First-principles data

We ran r²SCAN on a (201)-oriented surface of H3Ni4 in Cmmm and found that its workfunction is 4.8 eV.
We ran r²SCAN on a (210)-oriented surface of B20 manganese monosilicide in P2_13 and found that its workfunction is 4.4 eV.
When a (213)-oriented surface of Ag2In7Zn in I4/mmm is calculated with r²SCAN, the workfunction is 4.0 eV.
When the (110) surface of Y2Au6In in I4/mmm is calculated with r²SCAN, the workfunction is 4.0 eV.
When a (011)-oriented surface of CsCuLaTe3 in Cmcm is calculated with r2SCAN+rVV10, the workfunction is 5.2 eV.
We ran r2SCAN+rVV10 on a (130)-oriented surface of As2InSe6 in C2/c and found that its workfunction is 5.4 eV.
When the (210) surface of Ba2CdNbO6 in Fm-3m is calculated with r²SCAN, the workfunction is 5.2 eV.
We ran r²SCAN on a (001)-oriented surface of MgMoN4W in P2/m and found that its workfunction is 7.0 eV.
When a (131)-oriented surface of MgN3Ti2 in C2/m is calculated with r²SCAN, the workfunction is 2.9 eV.
We ran r²SCAN on a (0001)-oriented surface of Al4C6Hf3 in R-3m and found that its workfunction is 4.2 eV.
When the (02-21) surface of BaFe3PtSb12 in R-3 (no spin) is calculated with r²SCAN, the workfunction is 4.1 eV.
When a (10-14)-oriented surface of FeMn3Y2 in R-3m is calculated with r²SCAN, the workfunction is 3.6 eV.
When a (01-12)-oriented surface of As4Sc7Te3 in R-3m is calculated with GGA-PBEsol, the workfunction is 3.7 eV.
We ran r²SCAN on a (113)-oriented surface of C2LiMgO3TaTi2 in P2_1/m and found that its workfunction is 3.3 eV.
We ran r²SCAN on a (150)-oriented surface of Be5Si3 in Cmcm and found that its workfunction is 4.5 eV.
We ran r2SCAN+rVV10 on the (021) surface of PaTe5 in Cmcm and found that its workfunction is 4.9 eV.
When the (110) surface of RuPtAl2 in P4/mmm is calculated with r²SCAN, the workfunction is 4.9 eV.
When a (001)-oriented surface of NbSTi in P4/nmm is calculated with r2SCAN+rVV10, the workfunction is 4.4 eV.
We ran r²SCAN on a (211)-oriented surface of D03 TaW3 and found that its workfunction is 4.2 eV.
When a (10-12)-oriented surface of Ba3IrO9Sc2 in P-3m1 is calculated with r²SCAN, the workfunction is 5.0 eV.
We ran r2SCAN+rVV10 on a (110)-oriented surface of Ag2BaP4 in Fddd and found that its workfunction is 4.2 eV.
We ran r²SCAN on a (110)-oriented surface of Cu3Fe3Zn2 in P4/mmm and found that its workfunction is 4.7 eV.
We ran r²SCAN on a (013)-oriented surface of Au5Tb3Zn6 in Immm and found that its workfunction is 3.4 eV.
When a (010)-oriented surface of AuGe2Hf4Ir9Sb8Zr6 in Cm is calculated with r2SCAN+rVV10, the workfunction is 4.1 eV.